Calculated properties

Al<sub>4</sub>CrV (C2) / r²SCAN / bulk modulus 100 GPa
Ga<sub>2</sub>Fe<sub>3</sub>Hf<sub>3</sub>Si (P-62m) / r²SCAN / bulk modulus 134 GPa